Computed values

bilayer of a-Al₂O₃ on top of a-InGaZnO₄, Al atom (bonded to 4 O at 1.76 to 1.81 Å; 3.1 Å from the defect's centre; 1.2 Å into the amorphous Al2O3 from the interface) at an O vacancy (charge 0; 2.0 Å into the amorphous Al2O3 from the interface) in a stack by PBEsol ΔSCF on HSE06 geometries (remark: atoms' shifts narrowly missed their lab check; one small model of the interface; includes a wider rearrangement of the stack; the frozen core made Al's shifts 12% off in test molecules) -> final-state relaxation component of the aluminum 2p photoemission shift from the average line inside the amorphous Al₂O₃ before the defect is introduced -0.08 eV